Crystal	Space group	Theory	Maximum distance from Si to its first-shell neighbors [angstrom]
SiGeC14	Imm2	DFT (PBE)	1.798
Nb1 Si4 Ta1 V2	Pmmm	DFT (PBEsol)	2.906